Computed values

[r²SCAN] cadmium phosphide (Cd2P5) in F-43m: density = 4.07 g/cm³, energy above competing phases = 46 meV/atom, cohesive energy = 2.86 eV/atom
[GGA-PBEsol] titanium niobium tin oxide (Ti5Nb3SnO) in C222_1: density = 6.80 g/cm³, energy above competing phases = 93 meV/atom, states at Fermi level = 1.07 per eV per atom
[r²SCAN] copper telluride (CuTe) in R3m, spin-unpolarized: density = 6.55 g/cm³, cohesive energy = 3.14 eV/atom, states at Fermi level = 0.54 per eV per atom [measured: CuTe (Pmmn): cohesive energy 578 kJ/mol (heats of formation); CuTe (orthorhombic, Pmmn): density 7.09 g/cm³ (298 K)]
[r²SCAN] ZrAs2O7 in P21: density = 4.08 g/cm³, energy above competing phases = 12 meV/atom, cohesive energy = 5.13 eV/atom
[r2SCAN+U+rVV10] bismuth iron oxide (Bi3FeO7) in P2_1: density = 8.74 g/cm³, energy above competing phases = 63 meV/atom
[r²SCAN] L12 Ir3Zr: density = 17.93 g/cm³, energy above competing phases = -130 meV/atom, cohesive energy = 7.54 eV/atom, states at Fermi level = 0.63 per eV per atom
[r²SCAN] samarium cobalt phosphide (SmCo2P2) in P4/nmm: density = 7.74 g/cm³, energy above competing phases = 40 meV/atom, states at Fermi level = 0.45 per eV per atom
[r2SCAN+rVV10] WTeSe in P6_3mc: density = 9.40 g/cm³, cohesive energy = 4.85 eV/atom
[r²SCAN] sodium beryllium zinc phosphide (Na3Be2ZnP3) in P-62m: density = 2.47 g/cm³, energy above competing phases = 29 meV/atom, cohesive energy = 3.05 eV/atom
[r²SCAN] thallium gallium oxide (Tl2Ga4O9) in P3c1: density = 8.47 g/cm³, energy above competing phases = 68 meV/atom, cohesive energy = 4.32 eV/atom
[GGA-PBEsol] molybdenum technetium carbide (Mo2Tc2C3) in P6_3/mmc: density = 9.50 g/cm³, energy above competing phases = 20 meV/atom, states at Fermi level = 0.33 per eV per atom
[r²SCAN] Ni7In4 in P63/mmc: density = 9.30 g/cm³, cohesive energy = 3.92 eV/atom, states at Fermi level = 0.504 per eV per atom